Relaxed structures from a DFT study of randomly placed Br atoms on Al sites in Al (Fm-3m); 5.8 per 100 lattice sites

They can include metastable forms, forms that only their symmetry keeps from distorting, and reference structures, such as a clean host or a free molecule. Many lattices were held, and may come from another functional. Learned potentials proposed many of the starting structures, and made any amorphous part.

A periodic cell (196 Al and 12 Br atoms), relaxed in PBEsol with the lattice free:
208
Lattice="4.0066 -10.08 10.1226 4.2665 -8.3912 -12.5802 14.1912 6.0399 -0.0757" pbc="T T T"
Al 18.37 -2.397 -12.617
Al 12.503 -6.611 -10.793
Al 10.57 -4.536 -10.83
Al 14.536 -4.715 -10.722
Al 6.185 -8.462 -10.597
Al 8.371 -6.399 -10.614
Al 18.38 -4.391 -10.594
Al 16.547 -2.276 -10.395
Al 12.609 -4.495 -8.876
Al 8.247 -8.471 -8.786
Al 10.528 -6.405 -8.826
Br 7.755 -3.827 -8.754
Al 12.475 -8.636 -8.674
Al 14.451 -6.598 -8.67
Al 6.331 -6.438 -8.651
Al 18.368 -6.425 -8.608
Al 16.285 -4.421 -8.621
Al 6.203 -10.495 -8.514
Al 14.343 -2.33 -8.529
Al 4.296 -8.408 -8.43
Al 16.616 -0.192 -8.323
Br 10.563 -2.904 -7.853
Br 9.83 -8.176 -6.779
Al 6.381 -8.424 -6.688
Al 12.473 -6.442 -6.713
Al 18.224 -4.531 -6.659
Al 14.305 -8.639 -6.573
Al 18.404 -8.418 -6.597
Al 16.256 -6.489 -6.555
Al 14.253 -4.312 -6.557
Al 16.419 -2.407 -6.582
Al 6.154 -12.502 -6.458
Al 4.598 -6.263 -6.481
Al 10.195 -5.001 -6.509
Al 14.396 -0.295 -6.51
Al 8.104 -10.533 -6.42
Al 10.157 -12.382 -6.324
Al 12.026 -10.294 -6.291
Al 7.735 -6.166 -6.263
Al 12.41 -2.088 -6.33
Al 8.103 -1.862 -6.156
Al 6.062 -3.9 -6.07
Al 18.441 -10.433 -4.676
Br 16.226 0.235 -4.686
Al 14.204 -6.295 -4.581
Al 12.147 -4.276 -4.569
Al 8.394 -4.173 -4.558
Br 5.586 -9.762 -4.538
Al 16.232 -8.442 -4.541
Al 20.397 -8.421 -4.545
Al 16.298 -4.273 -4.535
Al 12.097 -8.2 -4.443
Al 18.228 -6.492 -4.41
Al 14.317 -2.297 -4.389
Al 10.333 -2.079 -4.445
Al 10.113 -14.416 -4.34
Al 16.923 -12.561 -4.279
Al 8.055 -12.362 -4.299
Al 12.158 -12.378 -4.292
Al 13.98 -10.307 -4.329
Al 9.944 -10.228 -4.322
Al 3.883 -7.875 -4.304
Al 12.429 -0.09 -4.316
Al 8.015 -8.11 -4.216
Al 10.11 -6.289 -4.153
Al 5.992 -1.761 -4.232
Al 14.22 2.078 -4.123
Al 6.015 -5.987 -4.034
Al 4.243 -3.88 -4.02
Al 14.545 -12.646 -2.628
Al 16.157 -10.404 -2.65
Al 18.424 -8.651 -2.582
Al 16.095 -6.21 -2.585
Al 20.457 -10.451 -2.473
Al 14.093 -8.237 -2.512
Al 14.144 -4.288 -2.491
Br 7.887 -2.407 -2.54
Al 10.2 -16.515 -2.428
Al 8.097 -14.403 -2.379
Al 12.265 -14.443 -2.415
Al 11.95 -10.161 -2.382
Al 12.168 -6.244 -2.364
Al 16.303 -2.356 -2.383
Al 12.186 -2.194 -2.397
Al 6.033 -12.406 -2.297
Al 10.173 -12.304 -2.35
Al 8.063 -10.292 -2.255
Al 18.225 -4.405 -2.273
Al 10.257 -4.211 -2.315
Al 10.257 -0.134 -2.323
Al 14.302 -0.138 -2.254
Al 10.036 -8.216 -2.234
Al 8.097 -6.046 -2.155
Al 12.229 1.869 -2.204
Al 6.17 -8.095 -2.084
Al 6.008 0.067 -2.106
Al 14.223 4.01 -2.105
Al 3.964 -6.232 -2.003
Al 2.078 -4.076 -1.99
Al 4.112 -2.022 -2.013
Br 18.224 -12.558 -1.888
Al 5.958 -4.235 -1.886
Br 16.792 -7.886 -0.653
Al 10.21 -14.417 -0.572
Br 13.121 -11.674 -0.43
Al 14.709 -9.746 -0.367
Al 14.144 -2.383 -0.441
Al 8.234 -16.339 -0.329
Al 8.287 -12.292 -0.276
Al 16.22 -12.153 -0.273
Al 12.231 -8.204 -0.29
Al 20.441 -8.174 -0.272
Al 10.2 -6.188 -0.251
Al 14.225 -6.176 -0.332
Al 16.279 -4.267 -0.302
Al 12.199 -4.248 -0.318
Al 10.26 -2.132 -0.27
Al 12.313 -0.145 -0.253
Al 10.221 1.841 -0.253
Al 10.109 -10.179 -0.218
Al 6.27 -10.148 -0.177
Al 8.162 -0.169 -0.208
Al 12.22 3.882 -0.164
Al 18.637 -10.224 -0.138
Al 4.162 -8.387 -0.145
Al 8.151 -8.079 -0.128
Al 18.524 -6.017 -0.075
Al 8.142 -4.186 -0.056
Al 14.184 1.986 -0.11
Al 5.977 -6.21 0.005
Al 2.022 -2.101 0.001
Al 6.034 -2.098 0.008
Al 3.997 -0.066 0.05
Al 6.085 1.805 -0.042
Al 4.026 -4.143 0.094
Br 15.98 -0.52 0.179
Al 8.388 -14.251 1.707
Al 16.425 -10.16 1.727
Al 12.313 -6.168 1.719
Al 10.293 -4.147 1.742
Al 14.309 -4.145 1.747
Al 12.341 -2.125 1.706
Al 6.339 -12.112 1.831
Al 10.227 -8.097 1.785
Al 14.32 -8.143 1.774
Al 8.194 -2.154 1.819
Al 10.264 -0.135 1.803
Al 10.07 -11.961 1.933
Al 12.17 -10.096 1.866
Al 8.117 -9.957 1.933
Al 18.556 -8.232 1.905
Al 8.139 -6.104 1.922
Al 16.381 -6.123 1.868
Al 18.428 -4.157 1.941
Al 12.23 1.879 1.866
Al 6.077 -8.094 2.004
Al 6.12 -4.114 2.041
Al 16.421 -2.336 1.973
Al 4.032 -2.121 2.019
Al 6.126 -0.149 1.971
Al 14.158 -0.014 1.992
Al 4.088 -6.097 2.13
Al 1.972 -4.034 2.078
Al 6.479 -14.061 3.707
Al 12.336 -4.107 3.738
Al 10.35 -2.094 3.739
Al 14.331 -10.112 3.75
Al 16.437 -8.181 3.789
Al 12.298 -8.108 3.761
Al 10.329 -6.131 3.753
Al 14.342 -6.14 3.784
Al 14.316 -2.096 3.807
Al 8.125 -11.923 3.941
Al 10.103 -9.886 3.933
Al 18.46 -6.199 3.898
Al 16.33 -4.174 3.941
Al 12.208 -0.057 3.914
Al 8.08 -7.919 4.027
Al 6.124 -2.189 3.995
Al 16.196 -0.044 3.97
Al 6.103 -10.041 4.06
Al 4.081 -8.093 4.085
Al 6.046 -6.022 4.108
Al 4.021 -4.048 4.104
Br 8.647 -4.036 4.524
Al 12.35 -6.222 5.745
Al 12.231 -9.955 5.807
Al 14.374 -8.189 5.78
Al 12.282 -2.016 5.795
Al 10.099 -7.933 5.915
Al 16.264 -6.104 5.915
Al 14.251 -4.112 5.87
Al 6.133 -12.143 6.046
Al 8.022 -9.958 6.044
Al 18.23 -4.106 6.007
Al 16.198 -2.073 5.962
Al 5.972 -8.079 6.148
Al 3.95 -6.06 6.121
Al 7.873 -6.087 6.264
Br 10.788 -4.06 6.697
Al 12.15 -8.207 7.847
Al 14.242 -6.262 7.836
Al 16.136 -4.1 8.03
Al 6.028 -10.156 8.113
Al 3.956 -8.121 8.129
Al 9.922 -6.308 8.106
Al 7.921 -8.128 8.2
Al 12.115 -6.381 9.812

A periodic cell (196 Al and 12 Br atoms), relaxed in PBEsol with the lattice free:
208
Lattice="3.6285 -7.8172 -12.122 -13.2147 4.5486 -9.2717 7.8744 12.0435 -4.0485" pbc="T T T"
Al -1.311 8.674 -24.921
Al -1.435 6.741 -22.783
Al -5.254 2.774 -22.679
Al -3.336 4.712 -22.736
Al -3.676 7.023 -21.133
Al 4.723 6.542 -20.891
Al -7.257 -1.36 -20.768
Al -1.212 4.639 -20.832
Al 0.711 6.648 -20.809
Al -5.326 0.723 -20.735
Al -3.279 2.683 -20.719
Al -1.396 8.629 -20.7
Br -3.688 5.049 -19.307
Al 4.944 4.587 -18.88
Al 2.84 6.585 -18.853
Al -7.23 -3.405 -18.757
Al 0.829 0.607 -18.837
Al -7.393 0.665 -18.819
Al -1.216 2.625 -18.828
Al 2.914 2.588 -18.847
Al 0.825 4.585 -18.823
Al 0.738 8.631 -18.788
Br -1.963 11.381 -18.798
Al -5.262 -1.375 -18.733
Al -3.229 0.624 -18.75
Al -1.165 6.602 -18.722
Al -9.199 -1.437 -18.627
Al -5.344 2.512 -18.605
Al -3.25 8.424 -18.609
Al -7.814 4.344 -18.167
Al 7.514 5.646 -18.075
Al -9.678 1.017 -17.145
Al 5.057 6.524 -16.966
Al 2.897 0.594 -16.891
Al 0.87 2.598 -16.893
Al 3.002 4.523 -16.887
Al 2.928 8.516 -16.852
Al -5.145 -3.427 -16.761
Al -3.066 -1.467 -16.769
Al 0.984 -1.405 -16.815
Al -1.148 0.593 -16.845
Al -3.167 2.578 -16.777
Al -1.139 4.547 -16.79
Al 0.942 6.523 -16.804
Al -7.208 -1.397 -16.692
Al -5.13 0.484 -16.702
Al -5.24 4.446 -16.659
Al -3.148 6.452 -16.675
Al -5.172 8.357 -16.654
Al -1.126 8.542 -16.72
Al 0.889 10.512 -16.722
Al -7.198 6.418 -16.609
Al -3.23 10.397 -16.647
Al -5.021 12.502 -16.637
Br -0.606 -4.15 -16.457
Al -7.27 2.269 -16.531
Al 7.653 3.802 -15.853
Al 7.211 6.46 -15.129
Al 3 2.496 -14.968
Al 5.081 4.447 -15.043
Al 5.049 8.486 -14.957
Al 0.943 0.59 -14.906
Al 0.994 4.506 -14.852
Al 3.057 6.486 -14.881
Al -3.019 -3.471 -14.824
Al -0.991 -1.444 -14.842
Al -3.037 0.535 -14.781
Al -1.068 2.544 -14.811
Al -1.04 6.496 -14.75
Al 1.002 8.477 -14.777
Al -5.029 -1.502 -14.728
Al -5.054 2.455 -14.663
Al -3.077 4.488 -14.719
Al -3.091 8.42 -14.664
Al -5.14 10.384 -14.664
Al -1.068 10.477 -14.749
Al -3.048 12.456 -14.707
Al -4.962 14.444 -14.7
Al -7.008 0.433 -14.574
Al -9.211 2.536 -14.617
Al -7.07 4.332 -14.598
Al -5.14 6.432 -14.642
Al -7.21 8.44 -14.577
Al 4.174 -2.87 -14.35
Al -8.953 6.135 -14.287
Al 1.738 -4.36 -14.098
Al 5.584 -0.323 -14.065
Al 9.749 4.279 -13.955
Al 7.662 1.817 -13.756
Br 2.334 -1.079 -13.435
Al -0.808 -3.605 -13.11
Al 4.999 2.328 -13.126
Al 7.055 8.34 -13.103
Al 7.101 4.392 -13.008
Al 5.153 6.398 -13.016
Al 1.087 2.455 -12.88
Al 3.052 4.474 -12.942
Al -2.917 -1.502 -12.779
Al -0.878 0.465 -12.796
Al -0.948 4.458 -12.783
Al 1.073 6.484 -12.835
Al -1.002 8.458 -12.76
Al 3.147 8.464 -12.843
Al 1 10.459 -12.816
Al -1.018 12.523 -12.798
Al -4.927 0.485 -12.682
Al -2.927 2.434 -12.717
Al -2.98 6.444 -12.68
Al -7.078 10.419 -12.665
Al -3.019 10.459 -12.726
Al -3.019 14.465 -12.675
Al -6.98 2.491 -12.584
Al -4.972 4.458 -12.64
Al -5.048 8.428 -12.647
Al -5.019 12.423 -12.595
Al -8.937 0.591 -12.521
Al -7.021 6.44 -12.517
Al 1.808 -6.443 -12.274
Al 5.628 -2.381 -12.087
Al 3.672 -4.373 -11.909
Al 4.119 0.049 -11.727
Al 1.294 -3.148 -11.519
Al 9.259 5.369 -11.519
Br -9.926 3.566 -11.371
Al 5.092 4.456 -11.055
Al 3.1 2.408 -10.986
Al 8.806 8.02 -11.046
Al -0.834 -1.572 -10.915
Br 6.586 0.815 -10.937
Al 1.07 4.474 -10.91
Al 3.207 6.502 -10.934
Al -4.892 -1.558 -10.771
Al 1.174 0.432 -10.803
Al -0.873 2.455 -10.757
Al -0.899 6.436 -10.75
Al 1.067 8.448 -10.843
Al -0.943 10.477 -10.78
Al 3.03 10.458 -10.832
Al 1.065 12.418 -10.783
Al -2.804 0.413 -10.698
Al -6.893 0.491 -10.656
Al -4.838 2.438 -10.657
Al -2.868 4.425 -10.676
Al -2.943 8.458 -10.718
Al -4.943 10.438 -10.66
Al -2.943 12.474 -10.701
Al -0.95 14.433 -10.696
Al -6.883 4.425 -10.567
Al -4.91 6.432 -10.632
Al 5.885 7.564 -10.591
Al -6.956 8.482 -10.583
Al -8.843 6.44 -10.494
Al 7.446 3.403 -10.309
Al 3.722 -2.113 -10.186
Al 1.609 -4.932 -9.541
Al 5.264 9.981 -9.44
Al 7.808 6.025 -9.263
Al 3.094 4.434 -9.124
Al 1.309 -1.81 -9.05
Al 3.096 8.377 -8.967
Al 1.169 2.476 -8.803
Al 1.178 6.39 -8.809
Al -0.869 8.431 -8.786
Al 1.204 10.439 -8.753
Al -2.78 -1.631 -8.732
Al -4.809 0.396 -8.735
Al -0.712 0.39 -8.694
Al -6.894 2.404 -8.7
Al -2.787 2.388 -8.668
Al -0.807 4.423 -8.72
Al -2.84 6.435 -8.71
Al -4.879 8.423 -8.652
Al -2.849 10.421 -8.701
Al -0.869 12.409 -8.736
Al 3.246 12.408 -8.676
Al -8.836 4.425 -8.561
Al -4.826 4.407 -8.622
Al -6.84 6.45 -8.553
Al 5.704 4.463 -8.414
Br 2.765 -0.089 -7.475
Br 4.558 6.932 -7.171
Al -0.596 -1.789 -7.053
Br 5.028 10.323 -7.031
Al 1.224 8.39 -6.877
Al 3.739 3.416 -6.82
Al -2.74 0.387 -6.665
Al -4.829 2.337 -6.745
Al -2.756 4.443 -6.699
Al -0.736 6.429 -6.745
Al -0.835 2.464 -6.633
Al -6.81 4.412 -6.624
Al 1.278 4.562 -6.602
Al -4.751 6.392 -6.619
Al 1.693 1.809 -6.084
Al 6.285 7.895 -5.429
Al -0.298 0.084 -5.167
Al 3.665 5.487 -5.077
Al 1.214 -2.233 -4.971
Br 2.527 9.508 -4.985
Al -0.8 4.331 -4.556
Al 1.158 6.48 -4.482
Al -2.223 1.759 -4.185
Al 2.282 0.049 -4.093
Al 4.142 7.767 -3.606
Al 6.137 9.829 -3.53
Br 3.048 4.071 -3.017
Br 1.13 1.653 -2.462
Al -0.857 0.022 -2.396

A periodic cell (196 Al and 12 Br atoms), relaxed in PBEsol with the lattice free:
208
Lattice="-0.0877 8.3644 12.4849 -0.2826 -12.1302 8.0471 16.3577 0.2089 -0.2508" pbc="T T T"
Br 11.685 -1.42 1.512
Al 16.298 -1.902 1.648
Al 14.452 0.118 1.681
Al 8.11 -1.846 1.943
Al 4.111 -1.924 1.966
Al 6.053 0.162 2.018
Al 1.936 -0.009 2.118
Al 9.895 0.466 2.136
Al 16.202 -3.912 3.643
Al 16.192 0.673 3.635
Al 13.941 -1.892 3.653
Al 12.02 -3.924 3.771
Al 2.03 -2.176 3.848
Al 4.007 -4.064 3.9
Al 8.037 -3.963 3.923
Al 14.163 2.406 3.864
Al 6.006 -1.964 3.963
Al 10.034 -1.846 4.03
Al 12.104 0.419 4.019
Al 7.936 0.071 4.147
Al 3.835 -0.068 4.185
Al 1.935 2.027 4.295
Al 5.809 1.992 4.254
Al 9.882 2.194 4.342
Br -0.07 -1.496 5.475
Al 14.086 -7.947 5.682
Al 12.095 -5.927 5.737
Al 16.15 -5.847 5.686
Al 14.07 -3.884 5.744
Al 1.967 -8.207 5.824
Al 6.091 -8.064 5.799
Al 10.052 -8.049 5.836
Al 3.983 -6.113 5.826
Al 8.151 -6 5.866
Al 1.932 -4.149 5.904
Al 5.974 -3.994 5.877
Al 10.121 -3.923 5.921
Al 12.174 -1.758 5.865
Al 16.22 2.387 5.913
Al 12.231 2.488 5.901
Al 8.001 -2.035 5.987
Al 14.071 0.425 6.025
Al 3.864 -2.112 6.078
Al 5.843 -0.055 6.062
Al 10.018 0.127 6.133
Al 6.073 4.229 6.13
Al 7.938 2.082 6.239
Al 4.02 2.129 6.339
Al 1.887 4.21 6.341
Al 2.066 0.164 6.415
Al -0.153 -3.441 7.505
Al 14.131 -9.98 7.631
Al 16.068 -7.938 7.616
Al 10.145 -10.226 7.745
Al 12.043 -8.038 7.694
Al 1.848 -6.432 7.74
Al 6.187 -5.952 7.726
Al 14.026 -5.981 7.722
Al 6.051 -10.243 7.801
Al 10.297 2.492 7.838
Al 10.243 -5.893 7.909
Al 12.21 -3.824 7.888
Al 16.197 0.435 7.949
Al 3.877 -11.975 8.033
Al 1.871 -10.054 7.99
Al 8.082 -4.027 8.046
Al 5.909 -2.181 8.007
Al 10.05 -1.971 7.956
Al 14.102 -1.684 7.997
Al 7.738 -0.134 7.968
Al 12.13 0.328 7.971
Al 14.202 2.437 7.962
Al 16.255 4.337 8.02
Al 12.283 4.492 8.025
Al 2.004 -1.955 8.242
Al 4.155 0.084 8.211
Al 6.083 2.204 8.242
Al 8.107 4.239 8.155
Al 4.076 4.267 8.178
Al 1.982 2.224 8.272
Br 8.123 -8.058 8.621
Br 4.667 -8.028 8.683
Br 3.62 -4.769 8.675
Br 0.061 -5.072 9.357
Br 9.482 0.769 9.596
Al 12.13 -10.196 9.675
Al 13.964 -7.986 9.686
Al -0.247 -10.051 9.837
Al 11.959 -1.78 9.884
Al 12.246 2.487 9.95
Al 1.838 -8.066 9.985
Al 12.307 -5.656 9.982
Al 10.047 -3.916 10.034
Al 14.265 0.462 9.979
Al 8.002 -1.921 10.145
Al 16.04 -1.609 10.071
Al 10.066 4.239 10.112
Al 14.203 4.391 10.113
Al 14.026 -3.506 10.202
Al 4.114 -1.888 10.182
Al 2.218 4.084 10.232
Al 8.06 6.302 10.2
Al 12.185 6.331 10.193
Al 3.572 -10.208 10.294
Al 7.868 -5.838 10.288
Al 6.038 -3.818 10.272
Al 6.022 0.198 10.269
Al 4.146 2.246 10.273
Al 5.91 4.434 10.317
Al 7.52 -9.884 10.417
Br 2.033 0.032 10.364
Al -0.112 2.259 10.353
Al 7.792 2.499 10.414
Al 4.004 6.415 10.389
Br 10.572 -8.311 10.535
Br 0.36 5.874 10.533
Al 1.841 -3.509 10.667
Al 3.598 -5.892 10.943
Al 5.701 -7.811 10.968
Br -0.233 -7.355 11.538
Br 11.725 0.286 11.681
Al 12.287 -7.435 12.149
Al 11.937 -3.554 12.148
Al 12.05 4.274 12.15
Al 9.976 6.191 12.093
Al 9.954 -5.634 12.181
Al 9.838 -1.757 12.238
Al 14.019 -1.563 12.225
Al 16.027 0.449 12.187
Al 14.061 2.372 12.196
Al 14.18 6.377 12.18
Al 14.071 -5.415 12.255
Al 7.919 -3.742 12.302
Al 16.056 -3.479 12.278
Al 5.957 -1.72 12.312
Al 16.037 4.335 12.313
Al 3.477 -8.111 12.426
Al 7.921 -7.761 12.426
Al 5.903 -5.599 12.394
Al 3.92 -3.602 12.413
Al 4 0.343 12.415
Al 7.925 0.339 12.351
Al 1.859 2.363 12.383
Al 5.922 2.395 12.418
Al 9.872 2.483 12.377
Al 3.938 4.408 12.376
Al 7.886 4.454 12.36
Al 6.026 6.498 12.398
Al 8.237 8.371 12.359
Al 2.104 6.513 12.542
Al 1.599 -5.687 12.624
Al 1.759 -1.679 12.612
Al 10.053 -7.601 14.09
Al 14.103 -7.649 14.077
Al 12.01 -5.558 14.195
Al 11.957 -1.641 14.246
Al 14.039 0.402 14.227
Al 11.971 2.401 14.245
Al 16.093 2.434 14.229
Al 13.958 4.447 14.248
Al 3.837 -5.815 14.267
Al 7.893 -5.741 14.347
Al 9.933 -3.716 14.283
Al 14.011 -3.563 14.277
Al 7.908 -1.725 14.337
Al 16.087 -1.574 14.253
Al 9.928 0.335 14.307
Al 1.874 4.299 14.326
Al 16.049 -5.601 14.351
Al 5.891 -3.723 14.398
Al 3.935 -1.672 14.392
Al 1.837 0.347 14.378
Al 5.952 0.325 14.357
Al 3.912 2.366 14.378
Al 7.918 2.389 14.381
Al 5.962 4.432 14.401
Al 9.889 4.408 14.368
Al 1.876 -3.709 14.463
Al 13.98 -5.65 16.229
Al 14.05 -1.597 16.217
Al 11.979 0.391 16.225
Al 14.033 2.439 16.221
Al 1.909 -5.782 16.326
Al 5.803 -5.834 16.28
Al 9.901 -5.771 16.265
Al 7.926 -3.734 16.341
Al 11.964 -3.682 16.254
Al 5.927 -1.732 16.349
Al 9.962 -1.72 16.298
Al 7.972 0.308 16.323
Al 5.956 2.335 16.327
Al 9.959 2.369 16.316
Al 3.881 -3.724 16.384
Al 1.832 -1.727 16.352
Al -0.254 0.244 16.44
Al 3.905 0.302 16.356
Al 1.809 2.28 16.37
Al -0.201 -3.793 16.45
Al 14.141 -3.657 18.141
Al 12.046 -1.647 18.146
Al 5.873 -3.831 18.312
Al 9.935 -3.819 18.299
Al 1.844 -3.662 18.441
Al -0.236 -1.773 18.407
Al 3.891 -1.73 18.377
Al 7.972 -1.746 18.357
Al 12.145 -3.657 20.026
Al -0.243 -3.74 20.453
